First-principles data

Ge(100)-(2×1), with one H on each dimer atom, reaction BuSH → SBu* + H* (by S-H scission; BuSH = butanethiol), 1.28 nm² cell / optB88-vdW//r2SCAN+rVV10 (remark: r2SCAN+rVV10 missed its lab check on barriers) / activation energy E$_a$ referenced to the adsorbed state: 1.15 eV / transition-state energy relative to the separated reactants: 0.65 eV
N_Cu defect 3.5 Å beneath the Al-terminated (001) surface of θ-CuAl$_2$, N relaxes off the site / RPBE on rescaled rev-vdW-DF2 geometries (remark: the same calculation in rev-vdW-DF2 missed its lab check on pure metals; metastable, as the impurity lies lower away from the site) / substitution energy of N for Cu (N referenced to gas-phase NH$_3$ minus 3/2 H$_2$, Cu to solid Cu): 1.60 eV
extra Ru atom in amorphous SiO$_2$ with one OH group per six Si, charge +1, mean over cells' lowest sites / DFT (r2SCAN) (remark: this method missed its lab check; the glass is a bond-switching model) / shortest Ru–X distance (X = any atom): 1.82 Å
gaseous NHBr2, name: dibromoamine / CCSD(T)//ωB97X-D3(BJ) (remark: not checked against measurements) / adiabatic ionization energy: 9.26 eV / VEA: 0.58 eV / adiabatic electron affinity for forming the anion as weakly bound fragments: 2.26 eV / vertical detachment energy of the anion (weakly bound fragments): 3.95 eV
single Au atom adsorbed on a free-standing 1H-MoS$_2$ monolayer containing one substitutional Nb at one Mo site / RPBE on r2SCAN+rVV10 geometries (remark: not checked against measurements) / through-plane migration barrier across the sheet from the landing site: 6.78 eV
EtOH adsorbed on GaN(0001), with NH2 on three in four of the top Ga atoms and NH3 on the rest, coverage 0.95 per nm², intact / r2SCAN+rVV10 (remark: the slab has an unscreened polarization field) / adsorption-induced deformation energy of the surface: 0.11 eV / distortion energy of the adsorbate, E$_{dist}$,ads: 0.02 eV / interaction energy (E$_{int}$) of the distorted fragments, adsorbate and surface: -0.61 eV / E$_c$^nl contribution to E$_{ads}$: -0.19 eV
ZrO$_2$ (Pca2₁) doped with Ge at 6.25% of the cation sublattice, clamped to the polar phase's (111) plane at +1% biaxial strain, in its own lowest orientation, one quasi-random Zr30Ge2O64 cell / DFT (r2SCAN) (remark: not checked against measurements) / pseudocubic lattice parameter, shortest axis: 5.062 Å / intermediate pseudocubic lattice constant: 5.088 Å / long-axis lattice parameter of the pseudocubic cell: 5.350 Å
gas-phase dissociative ionization e⁻ + HfCl3(StBu) → HfCl3⁺ + StBu + 2 e⁻ / ωB97M-V//ωB97X-D3(BJ) (remark: not checked against measurements) / thermodynamic threshold energy at 0 K: 11.73 eV